{"compound": "BiCrTeO6", "space_group": "P-31c", "method": "r2SCAN with spin–orbit coupling", "local orbital moment on Cr with [−0.02 0 1] as the spin quantisation axis [μB]": -0.031}
{"compound": "V₅Co", "space_group": "Cmmm, orthorhombic", "method": "r2SCAN with spin–orbit coupling", "Co orbital moment for magnetization along the b axis [μB]": 0.042}